DFT results

[PBEsol ΔSCF on HSE06 geometries] Al2O3 on arsenic-terminated (001) In0.5Ga0.5As, As atom (bonded to 1 H at 1.51 Å, 1 Al at 2.44 Å, 1 Ga at 2.53 Å and 1 In at 2.65 Å; bonded to the added H; 1.4 Å into the In0.5Ga0.5As from the interface) at a regular As-As bond with added H (charge +1; 1.4 Å into the In0.5Ga0.5As from the interface) in a stack (remark: atoms' shifts narrowly missed their lab check; one small model of the interface; the alloy is an ordered stand-in): As 3d core-level shift relative to the same atom in the defect-free structure = 0.43 eV, As 3d chemical shift due to initial-state effects, relative to the same atom in the defect-free system = 0.15 eV, final-state contribution to the As 3d core-level shift relative to the same atom without the defect = 0.28 eV